crystal & symmetry & method & result \\
\hline
ordered W$_{0.25}$Mo$_{0.75}$Se$_{0.5}$S$_{1.5}$ & P$\bar{6}$m2 & r²SCAN+rVV10 shifted to the HSE06 gap & ordinary index n$_{o}$ at 589 nm (E ⊥ c) 4.99; index of refraction for c-polarized light (589 nm) 3.24 \\
Ac3NpP2N8 & P-3m1 & r²SCAN shifted to the HSE06 gap & ordinary index n$_{o}$ at 589 nm (E ⊥ c) 2.88; index of refraction for c-polarized light (589 nm) 2.76 \\
Br6 In1 Pb1 Sm1 & P$\bar{3}$1c & r²SCAN+rVV10 shifted to the HSE06 gap & ordinary index n$_{o}$ at 589 nm (E ⊥ c) 2.17; index of refraction for c-polarized light (589 nm) 2.12 \\
La2Ti3O9 & P-1 & r²SCAN shifted to the HSE06 gap & n (λ = 589 nm, E at 18° to b) 2.10; principal index of refraction at λ = 589 nm with vibration direction 43° from c 2.17; refractive index for 589 nm light polarised at an angle of 28° to the a-axis 2.20 \\
MnNbOF5·4H2O & P21 & r²SCAN+U+rVV10 shifted to the HSE06 gap & refractive index for 589 nm light polarised at an angle of 18° to the a-axis 1.52; n (E ∥ b, λ = 589 nm) 1.54; principal index of refraction at λ = 589 nm with vibration direction 36° from c 1.66 \\
LuPoBr & Pmmn & r²SCAN shifted to the HSE06 gap + spin-orbit coupling & RI at 589 nm (along a) 3.28; n (E ∥ b, λ = 589 nm) 3.82; index of refraction for c-polarized light (589 nm) 2.60 \\
Al1 Bi1 Ga2 O6 & C2/c & r²SCAN shifted to the HSE06 gap + spin-orbit coupling & refractive index along a* (λ = 589 nm) 1.97; n (E ∥ b, λ = 589 nm) 2.00; index of refraction for c-polarized light (589 nm) 2.07 \\
Au1 Rh1 S2 & R$\bar{3}$m & r²SCAN shifted to the HSE06 gap & ordinary index n$_{o}$ at 589 nm (E ⊥ c) 3.64; index of refraction for c-polarized light (589 nm) 4.12 \\